We ran r²SCAN on a sheet of Mo2STe3 (C2/m) (1 layer) (remark: doubtful) and found that its E_vac − E_CBM is 4.21 eV.